PBEsol run on tetragonal (P42/nmc) Hf0.5Zr0.5O2 with La on 3.12% of the cation sites and F on 1.56% of the anion sites, stress-free, one quasi-random Zr16Hf15LaO63F cell (remark: the same calculation in r2SCAN+rVV10 missed its lab check; functionals disagree widely) finished: mean strain-clamped static permittivity, electronic plus ionic = 65.9, ε_min^S (static, smallest principal value) = 20.0, middle eigenvalue of the static dielectric tensor at fixed strain = 86.2, highest principal component of the static clamped-strain permittivity = 91.5
r2SCAN run on As_Si substitutional defect at the (101) twin boundary in C54-type TiSi₂, one solute atom per 0.80 nm², with a the shortest axis and c the longest (remark: not checked against measurements; the host has moments that may be an artifact) finished: ΔW_sep per solute atom (Rice-Wang), solute at the most stable site of either fracture surface, negative for embrittlement = -1.13 eV, W_sep(segregated) − W_sep(clean), solute at the lowest-energy site on either fracture surface = -0.23 J/m2, solute segregation energy to the free surface of TiSi₂, substitutional bulk reference, most favourable site on either fracture surface (negative favours segregation) = -0.94 eV
PBEsol run on single Mo adatom on 1 ML pseudomorphic Rh/Ir(111) (remark: the same calculation in r2SCAN+rVV10 missed its lab check on metal adatoms; the added element's arrangement is assumed) finished: adatom adsorption energy, E_ads = E(slab+atom) − E(slab) − E(atom) = -5.509 eV
HSE06 run on wurtzite gallium nitride, H–vacancy complex (Hᵢ–V_Ga), charge +1, spin 3/2, about Cs symmetry, nucleus: N with 3 Ga at 1.94 to 1.95 Å, with the most spin, mean of 3 alike (remark: a state with opposed spins is lower; the ground state is unsure) finished: isotropic part of the nitrogen-14 hyperfine tensor = 10.7 MHz, dipolar hyperfine coupling T of ¹⁴N (A∥ = A_iso + 2T) = 12.9 MHz, ¹⁴N nuclear quadrupole coupling constant = 4.55 MHz, quadrupolar asymmetry parameter ηQ = 0.02, spin-up minus spin-down electron count in the atom's Voronoi cell = 0.858 electrons, local s-channel spin population (PAW-sphere projection) = 0.022 electrons
HSE06 run on α-quartz silica (P3₂21), N–Al complex (NO–AlSi), charge +1, spin 1/2, about C1 symmetry, nucleus: N with 1 O at 1.34 Å, 1 Si at 1.82 Å and 1 Al at 1.92 Å, part of the defect and with the most spin (remark: the sign means little, as η is near 1) finished: ¹⁴N nuclear quadrupole coupling constant = -5.26 MHz, quadrupolar asymmetry parameter ηQ = 0.96
r2SCAN+rVV10 run on clean (101) surface of TiO₂ (anatase, I4_1/amd), etch step *Ti + *OH + HBr(g) → *Ti-Br + H2O(g) (HBr turning OH into H2O; once the site has reacted with 1 HBr), 1.16 nm² cell finished: Ti-Br distance at the transition state (a bond that the reaction forms) = 2.81 Å, O-H distance at the transition state (a bond that the reaction forms) = 1.43 Å, scissile Br–H bond length in the transition structure = 1.56 Å, O-Ti distance at the transition state (a bond that the reaction breaks, shorter of two) = 2.08 Å, O-Ti distance at the transition state (a bond that the reaction breaks, longer of two) = 2.16 Å, lower limit on the imaginary-mode frequency νi at the saddle point = 472 cm⁻¹
RPBE//rev-vdW-DF2 run on the reaction Al(Me-amd)I* → Al(Me-amd)* + I* on Al/Sc-terminated Al3Sc(111), Me-amd: N,N'-dimethylacetamidinate (remark: this method puts whole depositions too far uphill) finished: reaction energy at infinite separation of the adsorbed species = 0.11 eV
optB88-vdW//rev-vdW-DF2 run on reaction Co(Cp)* → Co(cyclo[CCHCHCHCH])* + H* on Co/Si-terminated CoSi(100) (remark: the same calculation in rev-vdW-DF2 missed its lab check) finished: activation energy from the adsorbed reactant = 0.96 eV
r2SCAN run on Rh (fcc) sigma-3 (112)[11̄0] symmetric tilt grain boundary containing F, one solute atom per 0.71 nm² (remark: not checked against measurements) finished: energy change on moving the solute from a substitutional site in bulk Rh to the free-surface site where cleavage leaves it = -2.69 eV
PBEsol ΔSCF on r2SCAN+rVV10 geometries run on clean MgO(100), surface O atom (bonded to 5 Mg, and to Zn of the adsorbate; 0.1 Å above the adsorbate-free surface's top heavy atom) beside intact adsorbed ZnEt2, coverage 0.71 per nm² (remark: its lab check passed, but had no case like this) finished: oxygen 1s ionisation energy referred to the adsorbate-free surface's vacuum level after calibration against a single measured line = 534.23 eV, O 1s chemical shift referenced to the substrate's own O 1s line = 0.19 eV
r2SCAN+rVV10 run on P21/c ZrO₂ with 6.25% of the cations replaced by In, charge-balanced by O vacancies at 1.56% site concentration, clamped to the polar phase's (001) plane at -2% biaxial strain, in its own lowest orientation, one quasi-random Zr30In2O63 cell (remark: not checked against measurements) finished: mean strain-clamped static permittivity, electronic plus ionic = 18.5, clamped out-of-plane static dielectric constant with the long axis normal to the film and the 2-fold axis in-plane = 15.9, direction-averaged optical permittivity = 4.86, ε_min^S (static, smallest principal value) = 15.6, middle eigenvalue of the static dielectric tensor at fixed strain = 19.4, highest principal component of the static clamped-strain permittivity = 20.4
HSE06 on r2SCAN geometries run on ZnSe (zinc selenide) (F4̄3m), intrinsic-type stacking fault on the (111) plane, under 3% compressive strain along the plane's normal, counting the work against that constant stress, repeated every 44 Å (remark: not checked against measurements; a shift away from the gap comes only from the repetition) finished: calculated bandgap narrowing = -0.021 eV, valence band edge shift with respect to the perfect crystal = -0.009 eV, conduction-band-edge shift with respect to the defect-free crystal, ΔE_CBM = 0.012 eV
r2SCAN+rVV10 run on amorphous Si3N4 with 4.3 NH2 and 4.3 NH per nm², reaction [C5H9O2]* + Mo(CO)6 → [C5H9O2]Mo(CO)5* + CO at a full inhibitor layer of pivalic acid (bound by tBuCOOH + NH2* → C5H9O2* + NH3; 3.4 per nm²), less one molecule per cell,, 1.16 nm² cell (remark: one patch of a glass that a learned potential made; the slab has a lower form) finished: Bader atomic charge of the O atom taking part in the reaction, at the transition state = -1.25 e, Bader atomic charge of the Mo atom taking part in the reaction, at the transition state = 1.47 e, Bader atomic charge of the C atom taking part in the reaction, at the transition state = 1.15 e
RPBE//r2SCAN+rVV10 run on Si(100)-(2×1):H with one H on each dimer atom, etch step (*Si)2(*SiH)SiH + F2(g) → (*Si)2SiHF + *SiHF (F2 breaking the Si-Si dimer bond), 1.18 nm² cell (remark: not checked against measurements) finished: reaction energy referenced to the separated reactants = -6.94 eV, energy change of reaction from isolated reactants to product, best site found = -6.98 eV
PBEsol ΔSCF on r2SCAN geometries run on beta-gallium oxide, vacancy–F complex (VGa–FO), charge -2, on the Ga site with 4 O at 1.84 to 1.87 Å, the Ga site with 4 O at 1.84 to 1.87 Å, the Ga site with 4 O at 1.84 to 1.87 Å and the O site with 3 Ga at 1.84 to 1.94 Å, atom: Ga with 6 O at 1.92 to 2.04 Å, part of the defect (remark: such values missed their lab check, which had only other elements) finished: Ga 2p XPS chemical shift vs. the mean of all gallium sites in the defect-free crystal = -0.83 eV
r2SCAN run on Ru at the coincidence interface of Cu(111) with Ta-terminated trigonal Ta2N(0001), substituting on the most open Cu site, one solute atom per 0.72 nm², matched at 13:9 surface cells, rotated by 13.9°, Ta2N strained by -1.2% and -1.2% (remark: not checked against measurements; an idealized interface, with no sites tried inside the Ta2N) finished: solute binding energy relative to a substitutional site in bulk Cu, negative if bound = -0.72 eV
TASK run on interstitial C near the interface of SiO₂ with the polar 4H-SiC faces, (0001) and (000-1), 1.0 Å into the amorphous SiO2 from interface 1, the Si face, (0001), of 4H-SiC against SiO2, bonded to 1 H + 1 O + 1 Si at charge +2, bonded to 1 O + 3 Si at charge -2 (remark: one site in one model; one charge is only metastable; the defect moves or rebonds away from this site; the same calculation in HSE06 missed its lab check) finished: +2/0 trap level above the valence band edge of 4H-SiC = -0.21 eV, +1/0 trap level above the valence band edge of 4H-SiC = -0.58 eV, 0/-2 trap level above the valence band edge of 4H-SiC = 3.65 eV
transition-state theory on r2SCAN+rVV10 run on a single Al adatom at an A step (with a square microfacet), with Si in every second site of its edge, of Al(111) (remark: this method missed its lab check on barriers; the adatom is metastable, as it's lower once it enters or rearranges the surface; the added element's arrangement is assumed; only a scale, as the barrier is under 3 kT) finished: hop frequency per pathway on the terrace at 25 °C = 4.7e+11 s⁻¹, hop frequency per pathway on the terrace at 100 °C = 7e+11 s⁻¹, hop frequency per pathway on the terrace at 250 °C = 1.1e+12 s⁻¹, hop frequency per pathway on the terrace at 400 °C = 1.4e+12 s⁻¹
PBEsol run on (2×1)-reconstructed Ge(100) surface with each dimer capped by one OH and one H and all OH on the same side of the row, band of the umbrella of CH3 bonded to C (mixed with the wag of CH2 bonded to C and N; 3 modes per cell) at the reacting site after the step O-H* + Hf(NEtMe)4 → O-Hf(NEtMe)3* + HNEtMe, 1.3 nm² cell (remark: not checked against measurements; the product may have lower forms) finished: IR band intensity per simulation cell (electric field along the surface normal) = 7.7 km/mol
HSE06 on r2SCAN+rVV10 geometries run on 7-ML MoSe₂ with AbA/BcB/CaC/AbA/BcB/CaC/AbA interlayer registry, sites lettered from the bottom, anions in capitals (remark: not checked against measurements) finished: layer-resolved CBM weight (layer 4, numbered bottom to top) = 11 %, layer-resolved CBM weight (layer 5, numbered bottom to top) = 3 %, layer-resolved CBM weight (layer 6, numbered bottom to top) = 1 %, layer-resolved CBM weight (layer 7, numbered bottom to top) = 0.00 %
r2SCAN+rVV10 run on (100)-(2×1) Si₀.₅Ge₀.₅ with one F on each dimer atom, etch step (*Si)2(*SiF)GeF + F(g) → (*Si)(*SiF)GeF2 + *Si• (F• breaking the Ge-Si back bond, from the Ge side), at a site where one Ge atom starts bonded to F at 1.74, Si at 2.40, Si at 2.41, Si at 2.46 Å, 1.22 nm² cell (remark: its electronic state is in doubt; one random arrangement of the alloy) finished: ΔE_ZPE for the reaction, from isolated reactants to product = 0.04 eV
PBEsol + defect scattering theory run on PdAl (P2₁3), Pd vacancy (VPd) (remark: not checked against measurements) finished: Δρ0/c in the dilute limit = 13.1 μΩ cm per at.%
scalar-relativistic ωB97M-V run on isolated neutral K–Re atom pair, lowest electronic state found, relative to the separate atoms (remark: not checked against measurements; lacks spin-orbit coupling, which matters here) finished: interaction energy ΔE_int at 2.8 Å = 0.096 eV
HSE06 run on HfO₂ (hafnium oxide) (Pca2₁), vanadium replacing Hf finished: minimum V–O interatomic distance in charge state +1 = 1.68 Å, distance of the V atom from the lattice site, charge +1 = 0.21 Å, minimum V–O interatomic distance in charge state 0 = 1.74 Å, distance of the V atom from the lattice site, charge 0 = 0.24 Å, minimum V–O interatomic distance in charge state -1 = 2.03 Å, distance of the V atom from the lattice site, charge -1 = 0.09 Å
DD-r2SCAN run on 3C-gallium phosphide, Ru replacing Ga (RuGa), net spin 0 μB at charge +1 and 1 μB at charge 0 finished: mass-weighted displacement ΔQ between charge states +1 and 0 = 2.00 amu^½ Å, maximum ionic displacement between the +1 and 0 charge states = 0.14 Å
RPBE run on the Σ3 (110)/(114)[1-10] asymmetric tilt grain boundary in rock-salt ZrN (remark: not checked against measurements; the cut leaves faces that lie above the crystal's plain ones) finished: work of separation, W_sep = 3.29 J/m2
ωB97M-V//ωB97X-D3(BJ) run on the gas-phase ion-pair formation e⁻ + RuCl(CO) → RuCl⁻ + CO⁺ + e⁻ (remark: not checked against measurements; a ground state's spin is unsure) finished: reaction threshold energy from thermochemistry at 0 K = 14.51 eV
r2SCAN+rVV10 run on OH-terminated amorphous InGaZnO₄ (6.9 OH nm⁻²), N atom (bonded to 2 H and N, and to Ga of the surface; donating 2 H bonds to O) of intact adsorbed N2H4, coverage 0.86 per nm² (remark: one small patch, and a learned potential made the glass; the surface is metastable, as it has a lower form) finished: N-H bond length (min) = 1.02 Å, longest N-H bond distance = 1.03 Å, length of the N–N bond = 1.44 Å, nitrogen–gallium bond distance to the surface = 2.12 Å, shortest donated H-bond distance d(H···O) = 2.05 Å, perpendicular height above the outermost heavy atom of the adsorbate-free substrate = -1.6 Å
transition-state theory on optB88-vdW//r2SCAN+rVV10 (no better than guessing on published processes) run on Si(100)-(2×1) surface with two H per dimer (one on each atom) versus an amorphous SiO₂ surface with 4.1 OH sites per nm², initial uptake of tricarbonyl(trimethylenemethane)ruthenium after the inhibitor (dimethylamino)trimethylsilane (100 Pa; a layer with a one-molecule gap in each cell wherever it stays), precursor at 10 Pa (remark: r2SCAN+rVV10 missed its lab check on sticking probabilities; first steps on ideal surfaces, not a film's selectivity; one patch of a glass that a learned potential made; the limits are for a further step that takes 1 s or no time; the reference surface relaxed to a lower form; the slab has a lower form; this approach missed its lab check on selectivity; uptake on H-terminated Si is rough; uptake on SiO2 is rough) finished: lower bound on log10 of the ratio of the uptake rate on H-terminated Si to that on SiO₂ at 250 °C = -0.2, upper bound on log10 of the ratio of the uptake rate on H-terminated Si to that on SiO₂ at 250 °C = 1.9
PBE0-D3(BJ)//ωB97X-D3(BJ) run on gaseous Fe(OAc)2⁺, sextet, cation of: bis(acetato)iron finished: ΔE_elec (quartet − sextet) = 0.26 eV
HSE06 run on C (carbon) (Fd3̄m), Rh on a lattice site (RhC), in its lowest form at each charge finished: change in charged-state formation energy at EF = VBM, q = +1, hydrostatic ΔV/V = -1.5% = 510 meV, change in charged-state formation energy at EF = VBM, q = +1, hydrostatic ΔV/V = +1.5% = -495 meV, E_f(ε) − E_f(0) for charge state q = +1 with EF at the VBM, biaxial strain ε = -2% in the (001) plane, most favorable orientation = 1354 meV, E_f(ε) − E_f(0) for charge state q = +1 with EF at the VBM, biaxial strain ε = +2% in the (001) plane, most favorable orientation = -894 meV, formation enthalpy change of the defect in charge state +1 with uniaxial loading along [110] to -1% strain, preferred orientation, Fermi energy at the valence-band edge = 346 meV, formation enthalpy change of the defect in charge state +1 with uniaxial loading along [110] to +1% strain, preferred orientation, Fermi energy at the valence-band edge = -227 meV
DD-PBE0 on HSE06 geometries run on HfZrO4 (Pc), La on Zr's site, polar orthorhombic phase, Hf and Zr in alternate (001) planes, charge +2, spin 3/2, about C1 symmetry, nucleus: Zr with 7 O at 2.01 to 2.26 Å, 2.2 Å from the atom with the most spin (remark: a lower, rearranged state exists; the ground state is unsure; the defect's images may have set the spin's place; the isotropic part lacks core polarization) finished: anisotropic component (A∥ − A_iso)/2 of the ⁹¹Zr hyperfine tensor = 0.25 MHz